tetragonal Mg₄TiPt₅(1 1 0) (P4/mmm), 4.1 Å thick film by r2SCAN+SOC → E_vac − E_F 4.13 eV
Mg2Pb2SnS5 (R3m), I substituting for S (site 1 of 5), 1 in 15 by r2SCAN meta-GGA → lattice parameter c 51.75 angstrom, average distance from the dopant site to its 6 nearest neighbors 3.257 angstrom, volume change per atom 5.222 %